wurtzite gallium(III) nitride, F_N–Fe_Ga complex, charge +2, Cs symmetry, atom: the defect's F, with 1 Fe and 3 Ga as neighbours by RPBE at r2SCAN's lattice -> highest single-atom vibrational wavenumber in a 72-site cell with one k-point and all other atoms frozen 276 1/cm
beta-gallia (space group C2/m, monoclinic), N_O–S_O complex, charge +3, at a 3-fold site of O, C1 symmetry, atom: the defect's S, with 1 N, 1 O and 2 Ga as neighbours by r2SCAN -> Einstein frequency along the stiffest axis (all other atoms fixed) 563 1/cm, middle principal Einstein frequency of the atom with the rest of the lattice held fixed 471 1/cm, ν̃_E (softest axis, all other atoms fixed) 402 1/cm
orthorhombic hafnium dioxide (space group Pca2₁, orthorhombic), Si_Hf–Si_Hf complex, charge -2, C1 symmetry, atom: the defect's Si with the shorter distance to its nearest O, with 3 O, 1 Si and 1 Hf as neighbours by r2SCAN -> Einstein frequency along the stiffest axis (all other atoms fixed) 696 1/cm, middle principal Einstein frequency of the atom with the rest of the lattice held fixed 585 1/cm, ν̃_E (softest axis, all other atoms fixed) 419 1/cm
zircon-type ZrSiO₄, P_Si defect, charge -1, Cs symmetry, atom: the defect's P, with 3 O and 1 Si as neighbours by r2SCAN -> Einstein frequency along the stiffest axis (all other atoms fixed) 727 1/cm, middle principal Einstein frequency of the atom with the rest of the lattice held fixed 584 1/cm, ν̃_E (softest axis, all other atoms fixed) 565 1/cm
zinc-blende gallium(III) arsenide, F_As defect, charge +2, C2v symmetry, atom: the defect's F, with 2 Ga as neighbours by r2SCAN -> Einstein frequency along the stiffest axis (all other atoms fixed) 222 1/cm, middle principal Einstein frequency of the atom with the rest of the lattice held fixed 205 1/cm, ν̃_E (softest axis, all other atoms fixed) 157 1/cm, highest single-atom vibrational wavenumber in a 64-site cell with one k-point and all other atoms frozen 226 1/cm
h-boron nitride, Mg_B–N_B complex, at the measured lattice, charge +1, C1 symmetry, atom: the defect's N, with 3 N as neighbours by HSE06 -> Einstein frequency along the stiffest axis (all other atoms fixed) 1235 1/cm
cubic Sc2O3 (space group Ia-3), Al on Sc's site next to N on O's site, charge +4, C1 symmetry, atom: the defect's N, with 2 O and 1 Al as neighbours by r2SCAN -> Einstein frequency along the stiffest axis (all other atoms fixed) 1032 1/cm, middle principal Einstein frequency of the atom with the rest of the lattice held fixed 853 1/cm, ν̃_E (softest axis, all other atoms fixed) 303 1/cm
rhombohedral LaAlO3 (space group R-3c), N on O's site next to Si on Al's site, charge +4, C1 symmetry, atom: the defect's Si, with 3 O and 1 N as neighbours by r2SCAN -> Einstein frequency along the stiffest axis (all other atoms fixed) 717 1/cm, middle principal Einstein frequency of the atom with the rest of the lattice held fixed 701 1/cm, ν̃_E (softest axis, all other atoms fixed) 657 1/cm
cubic diamond (carbon), Ge_C–Cᵢ complex, charge +1, C1 but nearly Cs symmetry, atom: the defect's C, with 3 C as neighbours by r2SCAN -> Einstein frequency along the stiffest axis (all other atoms fixed) 1456 1/cm, middle principal Einstein frequency of the atom with the rest of the lattice held fixed 1273 1/cm, ν̃_E (softest axis, all other atoms fixed) 743 1/cm
2H-aluminium nitride, C_N–O_N complex, charge 0, Cs symmetry, atom: the defect's O, with 4 Al as neighbours by r2SCAN -> Einstein frequency along the stiffest axis (all other atoms fixed) 487 1/cm, middle principal Einstein frequency of the atom with the rest of the lattice held fixed 481 1/cm, ν̃_E (softest axis, all other atoms fixed) 435 1/cm
C-type yttrium(III) oxide, Al_Y–F_O complex, charge +1, C1 symmetry, atom: the defect's F, with 3 Y and 2 O as neighbours by r2SCAN -> Einstein frequency along the stiffest axis (all other atoms fixed) 407 1/cm, middle principal Einstein frequency of the atom with the rest of the lattice held fixed 290 1/cm, ν̃_E (softest axis, all other atoms fixed) 203 1/cm
zinc-blende indium(III) phosphide, S_P–Hᵢ complex, charge 0, C3v symmetry, atom: the defect's S, with 3 In as neighbours by r2SCAN (remark: the structure may be metastable in r2SCAN) -> Einstein frequency along the stiffest axis (all other atoms fixed) 250 1/cm, middle principal Einstein frequency of the atom with the rest of the lattice held fixed 249 1/cm, ν̃_E (softest axis, all other atoms fixed) 177 1/cm
3C-carborundum, B_C–V_C complex, 3C polytype, charge +1, Cs symmetry, atom: the defect's B, with 4 Si as neighbours by r2SCAN -> Einstein frequency along the stiffest axis (all other atoms fixed) 847 1/cm, middle principal Einstein frequency of the atom with the rest of the lattice held fixed 820 1/cm, ν̃_E (softest axis, all other atoms fixed) 711 1/cm
diamond cubic elemental silicon (space group Fd-3m, cubic), Ga_Si–Liᵢ complex, charge 0, C3v symmetry, atom: the defect's Li, with 1 Ga and 9 Si as neighbours by RPBE at r2SCAN's lattice -> highest single-atom vibrational wavenumber in a 64-site cell with one k-point and all other atoms frozen 419 1/cm
monoclinic zirconium oxide (space group P2₁/c, monoclinic), Ga_Zr–Si_Zr complex, charge -1, C1 symmetry, atom: the defect's Si, with 4 O as neighbours by r2SCAN -> Einstein frequency along the stiffest axis (all other atoms fixed) 659 1/cm, middle principal Einstein frequency of the atom with the rest of the lattice held fixed 626 1/cm, ν̃_E (softest axis, all other atoms fixed) 532 1/cm
zircon-type hafnium orthosilicate, N_O–Y_Hf complex, charge 0, Cs symmetry, atom: the defect's N, with 1 Si, 1 Hf and 1 Y as neighbours by r2SCAN -> Einstein frequency along the stiffest axis (all other atoms fixed) 772 1/cm, middle principal Einstein frequency of the atom with the rest of the lattice held fixed 376 1/cm, ν̃_E (softest axis, all other atoms fixed) 252 1/cm
MgO (space group Fm-3m), B on Mg's site next to Sc on Mg's site, charge +2, Cs symmetry, atom: the defect's B, with 3 O and 3 Mg as neighbours by r2SCAN -> Einstein frequency along the stiffest axis (all other atoms fixed) 1011 1/cm, middle principal Einstein frequency of the atom with the rest of the lattice held fixed 1004 1/cm, ν̃_E (softest axis, all other atoms fixed) 654 1/cm
3C-gallium(III) phosphide, N_P–Si_Ga complex, charge 0, C3v symmetry, atom: the defect's Si, with 1 N and 3 P as neighbours by r2SCAN -> Einstein frequency along the stiffest axis (all other atoms fixed) 385 1/cm, middle principal Einstein frequency of the atom with the rest of the lattice held fixed 337 1/cm, ν̃_E (softest axis, all other atoms fixed) 337 1/cm
2H-tungsten disulphide, Nb_W–Hᵢ complex, 2H polytype, at the measured lattice, charge 0, C2v symmetry, atom: the defect's H, with 2 W and 1 Nb as neighbours by r2SCAN -> Einstein frequency along the stiffest axis (all other atoms fixed) 1614 1/cm, middle principal Einstein frequency of the atom with the rest of the lattice held fixed 1589 1/cm, ν̃_E (softest axis, all other atoms fixed) 748 1/cm